Computed values

compound	method	remark	result
monoclinic Bi2In4S9 (001)/tetragonal HgCdTe2 (100) [zincblende (110)] heterostructure	r2SCAN+rVV10 with HSE06 band edges	this method missed its lab check	conduction band offset E_c(Bi2In4S9) − E_c(HgCdTe2) 0.48 eV
SiO2 (110) (I-42d)/tetragonal Bi2O2Te (101) heterostructure	r2SCAN+rVV10 with HSE06 band edges	-	conduction band offset E_c(SiO2) − E_c(Bi2O2Te) 3.96 eV
cubic PbSe (111)/wurtz-stannite Cu2HgSiS4 (010) heterostructure	r2SCAN+rVV10 with HSE06 band edges	this method missed its lab check	conduction band offset E_c(PbSe) − E_c(Cu2HgSiS4) 0.10 eV
I-42d MgSiAs2(001) on Fd-3m Ge(100), fit 2	r2SCAN+rVV10 with HSE06 band edges	this method missed its lab check	conduction band offset E_c(MgSiAs2) − E_c(Ge) 0.00 eV
F-43m GaAs(111)B on F-43m AlP(111)A, fit 3	HSE06	not checked against measurements	conduction band offset E_c(GaAs) − E_c(AlP) 0.19 eV
P4/nmm NaMgAs(001) on Fm-3m PbSe(100)	r2SCAN+rVV10 with HSE06 band edges	this method missed its lab check	conduction band offset E_c(NaMgAs) − E_c(PbSe) 1.25 eV
Pna21 BiInO3(010) on Pbcn CaB2O4(001)	r2SCAN+rVV10 with HSE06 band edges	-	conduction band offset E_c(BiInO3) − E_c(CaB2O4) -2.32 eV
Fm-3m PbSe(111) on R-3c Ga2O3(0001)	r2SCAN+rVV10 with HSE06 band edges	this method missed its lab check	conduction band offset E_c(PbSe) − E_c(Ga2O3) -0.92 eV
I4/mmm Bi2O2Se(112) on Pmc21 AlInN2(110) [wurtzite (10-10)]	r2SCAN+rVV10 with HSE06 band edges	-	conduction band offset E_c(Bi2O2Se) − E_c(AlInN2) -1.32 eV
I4/mmm Bi2O2Te(101) on I41/amd ZrSiO4(100)	r2SCAN+rVV10 with HSE06 band edges	-	conduction band offset E_c(Bi2O2Te) − E_c(ZrSiO4) -2.92 eV
Fm-3m PbSe(100) on P-4m2 InGaP2(100) [zincblende (110)]	r2SCAN+rVV10 with HSE06 band edges	this method missed its lab check	conduction band offset E_c(PbSe) − E_c(InGaP2) -1.25 eV
tetragonal HfO2 (001)/tetragonal BiOI (001) heterostructure	r2SCAN+rVV10 with HSE06 band edges	this method missed its lab check	conduction band offset E_c(HfO2) − E_c(BiOI) 2.37 eV
rhombohedral GeSb2Te4 (0001)/rhombohedral MgTiO3 (0001) heterostructure	r2SCAN+rVV10 with HSE06 band edges	this method missed its lab check	conduction band offset E_c(GeSb2Te4) − E_c(MgTiO3) -3.23 eV
Pm-3m CsPbCl3(110) on Pnma Na2S5(110)	r2SCAN+rVV10 with HSE06 band edges	this method missed its lab check	conduction band offset E_c(CsPbCl3) − E_c(Na2S5) -1.08 eV
monoclinic Bi2Se3O10 (110)/grossite CaAl4O7 (11-1) heterostructure	r2SCAN+rVV10 with HSE06 band edges	this method missed its lab check	conduction band offset E_c(Bi2Se3O10) − E_c(CaAl4O7) -2.35 eV
Pnma Bi2S3(100) on P4mm BaTiO3(110)	r2SCAN+rVV10 with HSE06 band edges	-	conduction band offset E_c(Bi2S3) − E_c(BaTiO3) -0.83 eV
tetragonal AgAlSe2 (110)/cubic Si (111) heterostructure	r2SCAN+rVV10 with HSE06 band edges	this method missed its lab check	conduction band offset E_c(AgAlSe2) − E_c(Si) -0.01 eV
Pnnm FeP2(010) on Pm-3m CsPbF3(110)	r2SCAN+rVV10 with HSE06 band edges	this method missed its lab check	conduction band offset E_c(FeP2) − E_c(CsPbF3) -0.91 eV
chalcopyrite MgGeAs2 (001)/cubic Ge (100) heterostructure, coincidence cell 3	HSE06	this method missed its lab check	conduction band offset E_c(MgGeAs2) − E_c(Ge) 0.26 eV
C2221 Y3TaO7(010) on Cmc21 Bi2GeO5(100)	r2SCAN+rVV10 with HSE06 band edges	this method missed its lab check	conduction band offset E_c(Y3TaO7) − E_c(Bi2GeO5) 1.52 eV
α-BiNbO4 (010)/orthorhombic PbZrO3 (011) heterostructure	r2SCAN+rVV10 with HSE06 band edges	this method missed its lab check	conduction band offset E_c(BiNbO4) − E_c(PbZrO3) 0.00 eV
P21/c Bi2O3(11-1) on Fm-3m Ar(111)	r2SCAN+rVV10 with HSE06 band edges	this method missed its lab check	conduction band offset E_c(Bi2O3) − E_c(Ar) -2.12 eV
trigonal HfSe2 (0001)/cubic PbSe (111) heterostructure	r2SCAN+rVV10 with HSE06 band edges	this method missed its lab check	conduction band offset E_c(HfSe2) − E_c(PbSe) -0.18 eV
orthorhombic SiSe2 (010)/tetragonal Pb2ZrTiO6 (110) [perovskite (100)] heterostructure	r2SCAN+rVV10 with HSE06 band edges	-	conduction band offset E_c(SiSe2) − E_c(Pb2ZrTiO6) -1.55 eV
cubic CsPbF3 (110)/hexagonal CdS (11-20) heterostructure	r2SCAN+rVV10 with HSE06 band edges	this method missed its lab check	conduction band offset E_c(CsPbF3) − E_c(CdS) 0.73 eV
tetragonal Ga2AsP (001) [zincblende (100)]/cubic CuCl (100) heterostructure, coincidence cell 2	r2SCAN+rVV10	not checked against measurements	conduction band offset E_c(Ga2AsP) − E_c(CuCl) -0.22 eV
cubic Dy2O3 (110)/cubic PbS (100) heterostructure	r2SCAN+rVV10 with HSE06 band edges	4f levels left out; this method missed its lab check	conduction band offset E_c(Dy2O3) − E_c(PbS) 2.47 eV
tetragonal InGaP2 (001) [zincblende (100)]/orthorhombic Bi2O2S (110) heterostructure	r2SCAN+rVV10 with HSE06 band edges	this method missed its lab check	conduction band offset E_c(InGaP2) − E_c(Bi2O2S) 1.32 eV
cubic CuCl (110)/cubic SiGe (110) heterostructure	r2SCAN+rVV10 with dielectric-dependent hybrid r2SCAN band edges	this method missed its lab check	conduction band offset E_c(CuCl) − E_c(SiGe) -0.67 eV
cubic PbS (100)/monoclinic XeF3 (11-1) heterostructure	r2SCAN+rVV10 with HSE06 band edges	this method missed its lab check	conduction band offset E_c(PbS) − E_c(XeF3) -0.37 eV
Fm-3m PbSe(110) on F-43m CdSe(110)	r2SCAN+rVV10 with HSE06 band edges	this method missed its lab check	conduction band offset E_c(PbSe) − E_c(CdSe) -0.22 eV
tetragonal BiOF (001)/cubic Cs2TeCl6 (100) heterostructure	r2SCAN+rVV10 with HSE06 band edges	this method missed its lab check	conduction band offset E_c(BiOF) − E_c(Cs2TeCl6) -0.70 eV